Crystal	Space group	System	Theory	Work function Φ [eV]
tetragonal TaCu2Al(110) slab	P4/mmm, #123	d_slab = 10.1 Å	optB88-vdW	4.32
trigonal PtNi2Cu3(11-20) slab	P3m1, #156	d_slab = 3.9 Å	DFT (PBEsol)	4.83
TaNb2Mo3	P4/mmm	(101) surface, 12.1 Å film	hybrid DFT (HSE06)	3.67
tetragonal Mg2Au3Bi(101) slab	P4/mmm, #123	d_slab = 12.7 Å	r2SCAN+SOC	3.80
orthorhombic CaMg5Ag2(100) slab	Immm, #71	d_slab = 5.4 Å	DFT (r2SCAN)	3.50
Hf2TiNi2	Immm	(001) surface, 8.4 Å film	hybrid DFT (HSE06)	3.35
CsCl-type PtAl(110) slab	-	d_slab = 6.5 Å	DFT (r2SCAN)	4.86
tetragonal BaGa2Ge2(100) slab	I4/mmm, #139	d_slab = 13.4 Å	DFT (r2SCAN)	3.84
monoclinic Mg4CuIn(100) slab	C2/c, #15	d_slab = 7.6 Å	DFT (PBEsol)	3.55
tetragonal MoIr8(100) slab	I4/mmm, #139	d_slab = 12.2 Å	SG4	4.73
CaPd2Au4	I4/mmm	(101) surface, 12.7 Å film	DFT (LDA)	5.30
monoclinic ScPdAu4(010) slab	C2/m, #12	d_slab = 4.3 Å	r2SCAN+D3(BJ)-ATM	5.01